{"formula": "CaGe4O9", "sg": "C2", "xc": "DFT-r2SCAN", "lattice parameter a [angstrom]": 7.209, "cell length b [angstrom]": 11.12, "unit cell dimension c [angstrom]": 4.715, "calculated density [g/cm^3]": 4.646, "average nearest-neighbor distance [angstrom]": 1.803, "interaxial angle β in the conventional cell [deg]": 116.1, "measured": "CaGe4O9 (hexagonal): density = 4.61 g/cm³"}
{"formula": "Ca4Sr2TeSe2S3", "sg": "C2", "xc": "mTASK", "hole eff. mass (directional harmonic avg.) [m_0]": 0.605}
{"formula": "ordered MgSe0.5Te0.5", "sg": "P3m1", "xc": "DFT-r2SCAN", "lattice parameter a [angstrom]": 4.391, "unit cell dimension c [angstrom]": 7.136, "calculated density [g/cm^3]": 3.556, "average nearest-neighbor distance [angstrom]": 2.631, "distance from magnesium to the closest atom in its first coordination shell [angstrom]": 2.572, "longest Mg bond length in the first coordination shell [angstrom]": 2.802}
{"formula": "AlMoNb4", "sg": "P4/mmm", "xc": "DFT-HSE06", "incompressibility [GPa]": 190}
{"formula": "V2HfO", "sg": "Cmmm", "xc": "MACE-MPA-0 (machine-learned potential)", "remark": "without LO-TO splitting", "highest-frequency Γ mode without LO–TO splitting [cm-1]": 400}
{"formula": "AuCs4Br3", "sg": "Cmmm", "xc": "LDA (VWN)", "electron band mass [m_0]": 0.61}
{"formula": "Al3BAs4", "sg": "R3m", "xc": "DFT-PBEsol", "volume per atom [Å³/atom]": 20.6}
{"formula": "GeZr2O6", "sg": "Cm", "xc": "SevenNet-l3i5 (machine-learned potential)", "incompressibility [GPa]": 139}
{"formula": "monoclinic nitrogen dioxide", "case": "P = 6 GPa", "xc": "DD-RSH-CAM", "computed VBM–CBM gap [eV]": 6.35}
{"formula": "ZnBeSe2", "sg": "Pna2_1", "case": "P = 1.5 GPa", "xc": "DFT-r2SCAN", "volume per atom [Å³/atom]": 19.4}
{"formula": "Ca2Sb", "sg": "P4/nmm", "xc": "HISS", "DOS within ~0.2 eV of EF [states/eV per atom]": 0.793}
{"formula": "VMoPd", "sg": "P4/nmm", "xc": "DFT-r2SCAN", "remark": "without LO-TO splitting", "highest-frequency Γ mode without LO–TO splitting [cm-1]": 265}
{"formula": "Pb2Pt", "sg": "Fm-3m", "xc": "DFT-HSE06", "volume per atom [Å³/atom]": 25.5}
{"formula": "Hf2N2S", "sg": "Immm", "xc": "RS-DDH", "computed direct gap Eg,dir [eV]": 3.075}
{"formula": "Zn5S2Se3", "sg": "Imm2", "xc": "Stillinger-Weber (force field)", "lowest optical-branch frequency at the BZ center (negative for an imaginary mode) [cm-1]": 74.72}
{"formula": "PdNiCo2Zr8", "sg": "P422", "xc": "DFT-PBEsol", "DOS within ~0.4 eV of EF [states/eV per atom]": 1.198}
{"formula": "Ga2Li2ScCa", "sg": "P-3m1", "case": "+4.5% (0001) biaxial strain", "xc": "DFT (LDA)", "DOS within ~0.2 eV of EF [states/eV per atom]": 0.681, "strain-induced change in total energy [meV/atom]": 27.72, "average in-plane normal stress (+ tensile, − compressive) [GPa]": 4.692}
{"formula": "ordered Mg0.75Cd0.25S", "sg": "P-43m", "case": "-1.5% uniaxial deformation along [001]", "xc": "DFT-HSE06", "computed VBM–CBM gap [eV]": 3.73}
{"formula": "wurtzite CdS", "sg": "P63mc", "case": "-2.25% uniaxial strain along [1-100]", "xc": "DFT-HSE06", "computed direct gap Eg,dir [eV]": 2.124, "strain-induced change in total energy [meV/atom]": 2.123, "uniaxial normal stress (compression negative) [GPa]": -1.144, "measured": "unstrained CdS (P63mc): band gap = 2.41 eV"}
{"formula": "PbFe", "sg": "P6/mmm", "xc": "HISS", "volume per atom [Å³/atom]": 21.7}
{"formula": "BeCu4S4Te", "sg": "R3m", "xc": "DFT-r2SCAN", "calculated density [g/cm^3]": 4.803, "average nearest-neighbor distance [angstrom]": 2.224, "lattice parameter a [angstrom]": 3.610, "unit cell dimension c [angstrom]": 47.69, "average distance from the Cu site to its 4 nearest neighbors [angstrom]": 2.314}
{"formula": "PdV2BaO8", "sg": "P-3", "case": "+2% (11-20) biaxial strain, out-of-plane dimension fixed", "xc": "PBEsol+DMFT", "largest screened d-shell local moment in the paramagnetic phase [μB]": 0.029, "maximum equal-time d-shell moment [μB]": 1.108}
{"formula": "2H-niobium disulfide", "case": "+3% strain along [11-20], no Poisson relaxation", "xc": "DFT (LDA)", "lowest optical-branch frequency at the BZ center (negative for an imaginary mode) [cm-1]": 40.76}
{"formula": "Cu3SrSi2", "sg": "P6/mmm", "case": "in the SrPt3Si2 lattice", "xc": "HISS", "DOS within ~0.2 eV of EF [states/eV per atom]": 0.394}